{"compound": "additional zinc atom in the amorphous SnO2 matrix", "system": "q = +2, average of the lowest-energy sites of the cells", "method": "DFT-r2SCAN", "remark": "a learned potential made the glass", "Bader charge of Zn [e]": 1.33, "N↑ − N↓ [μB]": 0.0}
{"compound": "Mo3Si", "space_group": "Pm-3n", "system": "Zn on Si's site", "method": "DFT-r2SCAN", "Bader charge on Zn [e]": -0.27, "μ(Zn) [μB]": 0, "V_rel [Å3]": 1.3, "shortest zinc-molybdenum distance [Å]": 2.74}
{"compound": "zinc blende ZnS", "space_group": "F-43m", "system": "H interstitial, charge -1, atom: Zn with 1 H at 1.78 Å, 4 S at 2.35 to 2.67 Å and 1 Zn at 2.99 Å, 1.8 Å from the defect", "method": "DFT-r2SCAN", "ground-state Bader charge of Zn [e]": 0.95, "change in Zn Bader charge relative to the perfect crystal [e]": 0.01}
{"compound": "Zn on Nb's site in amorphous NbN", "system": "mean over sites", "method": "DFT-r2SCAN", "remark": "a learned potential made the glass", "Bader charge of Zn [e]": 0.71, "Bader region volume of the Zn atom [Å3]": 11.3, "magnetic moment per Zn atom [μB]": 0, "shortest interatomic distance from Zn [Å]": 2.10}